- V6Mn5Ni [Immm]: DFT (r2SCAN) plasma frequency 4.22 eV, root-mean-square Fermi velocity 3.79 ×10⁵ m/s, product of electrical resistivity ρ and carrier mean free path λ 11.8 ×10⁻¹⁶ Ω m², minimum plasma energy ħω_p 4.16 eV, largest principal plasma frequency 4.26 eV, resistivity scaling figure of merit ρλ for the best axis 10.8 ×10⁻¹⁶ Ω m²
- C6H3B3F9K3 [P-1]: r2SCAN+rVV10 NN C–H separation 1.09 Å, distance between nearest carbon atoms 1.40 Å, NN B–F separation 1.42 Å, NN K–F separation 2.57 Å
- Ga2S3 [Cmc21]: r2SCAN + SOC spin-orbit-induced spin splitting in the valence band 10 meV, conduction band spin-splitting energy 0.00 meV
- ScNiRu [Imma]: DFT (r2SCAN) rigidity modulus 66.6 GPa, modulus of elasticity 178 GPa, Poisson's ratio (μ) 0.33, density ρ 7.66 g cm⁻³, hydrostatic bulk modulus 177 GPa, universal anisotropic index 0.35
- Na2BiAsTe4 [P2/m]: r2SCAN+rVV10 As quadrupolar coupling constant CQ (absolute value) 9.81 MHz, highest As NQR frequency 4.92 MHz
- lanthanum silver oxysulfide [P4bm]: DFT (r2SCAN) theoretical smallest direct band-gap energy Eg,dir 2.11 eV
- BaSnBi [Immm]: r2SCAN+rVV10 theoretical energy gap 0.00 eV
- YCuGa3 [I4mm]: DFT (r2SCAN) absorptive part ε2 of the interband dielectric function averaged from 800 to 2500 nm 37